DFT results

| Compound | System | Method | Remark | Oxygen K-edge XAS onset (0.25 Mb cross-section threshold) [eV] | Center of gravity of the O K-edge absorption from 528 to 548 eV [eV] | Position of the 1st of 2 absorption peaks at the O K edge [eV] | O K-edge absorption peak energy (2nd of 2 peaks) [eV] |
|---|---|---|---|---|---|---|---|
| a-InGaZnO$_{4}$ (low density, 5.53 g/cc) | O atom (neighbours Ga at 1.86 Å (which has 4 O), Zn at 1.93 Å (4 O), In at 2.05 Å (5 O)), defect-free, melt-quenched sample 3, broadened by 1 eV, energy scale aligned to the experimental peak of ZnO | LAK with a full core hole on r2SCAN geometries | such values missed their lab check; a learned potential made the glass | 531.91 | 538.60 | 535.2 | 539.8 |